- Ba3Cu6SiGe2 (C2/m): r2SCAN+SOC (remark: doubtful: it includes the strain energy of another functional's geometry) formation energy per atom -0.29 eV per atom